{"compound": "Pb4S3Se", "space_group": "P21/m", "system": "(010) surface, 8.4-Å-thick slab", "method": "DFT (r2SCAN)", "surface energy γ [J/m2]": 0.3}
{"compound": "PtAu4Ag", "space_group": "Cmc21", "method": "DFT (PBEsol)", "mean density of states in a window of roughly ±0.4 eV centred on EF [states/eV per atom]": 0.351, "modulus of rigidity (Hill average) [GPa]": 37.07, "Young's modulus (Voigt–Reuss–Hill average) [GPa]": 104.1, "Hill-averaged Poisson ratio": 0.404, "speed of sound (longitudinal, polycrystalline) [km s⁻¹]": 3.551, "vt (polycrystal) [km s⁻¹]": 1.426}
{"compound": "SiO2", "space_group": "Ibam", "system": "zinc incorporated on the silicon sublattice (site 2 of 2), 1-in-12 replacement", "method": "DFT (PBEsol)", "calculated largest gap near EF [eV]": 4.902, "calculated energy gap between occupied and unoccupied states [eV]": 0.081, "lab value": "undoped SiO2 (amorphous): band gap = 8.9 eV (approximate)"}
{"compound": "TaRh2", "system": "(001) film, thickness of about 12 Å, with substitution of the outermost Rh by Ni", "method": "DFT (PBEsol)", "mean NN distance [Å]": 2.531, "thickness excluding van der Waals radii [Å]": 10.55, "distance from a substituent to the closest unsubstituted atom of the slab [Å]": 2.391}
{"compound": "YGe", "space_group": "Pnma", "system": "(100) surface, 3.9-Å-thick slab", "method": "DFT (LDA)", "mean density of states in a window of roughly ±0.2 eV centred on EF [states/eV per atom]": 1.131}
{"compound": "Cr4InAlC2", "space_group": "P-6m2", "system": "(11-20) surface, 7.2 Å film", "method": "DFT (PBEsol)", "surface energy γ [J/m2]": 2.5}
{"compound": "Sn4PtS10", "space_group": "C2/m", "system": "sheet, thickness 1 layer", "method": "N12", "ionisation energy [eV]": 6.4}
{"compound": "InGaAs2", "space_group": "I-42m", "method": "DFT (r2SCAN)", "enthalpy of formation [eV per atom]": -0.4}
{"compound": "MgNi4As2", "space_group": "P42/mnm", "system": "(001) surface, 5.5 Å film", "method": "DFT (PBEsol)", "calculated band gap [eV]": 0.0}
{"compound": "Ca2ZnNSb", "space_group": "P21/m", "method": "SCAN", "remark": "doubtful: it includes the strain energy of another functional's geometry", "enthalpy of formation [eV per atom]": -0.9}
{"compound": "InAlSe2", "space_group": "C2/c", "system": "(001) surface, 9.8-Å-thick slab", "method": "DFT (PBEsol)", "electron affinity [eV]": 3.7}
{"compound": "La2RuAgC", "space_group": "P4/mmm", "system": "neutral lanthanum antisite on the ruthenium site, relative to the pure elements, supercell of 30 atoms", "method": "hybrid DFT (HSE06)", "remark": "doubtful: it includes the strain energy of another functional's geometry", "E_form [eV]": 3.7}
{"compound": "FePt3Ga", "space_group": "C2/c", "system": "(001) surface, 8.7 Å film", "method": "r²SCAN+rVV10", "remark": "doubtful: it includes the strain energy of another functional's geometry", "surface energy γ [J/m2]": 1.9}
{"compound": "scheelite-type CaMoO4", "system": "(001) surface, 11.3-Å-thick slab", "method": "DFT (LDA)", "surface energy γ [J/m2]": 0.7}
{"compound": "V5RuFe4", "space_group": "P4/mmm", "method": "DFT (PBEsol)", "B0 [GPa]": 239}
{"compound": "Cu2P", "space_group": "Fm-3m", "method": "TM", "remark": "doubtful: it includes the strain energy of another functional's geometry", "enthalpy of formation [eV per atom]": -0.1}